Simulation summary

With r2SCAN, we obtain for Li2PtAl (space group F-43m, No. 216) a nearest neighbours (Li–Al) of 2.60 Å, a nearest neighbours (Li–Li) of 2.60 Å and a nearest neighbours (Li–Pt) of 2.60 Å.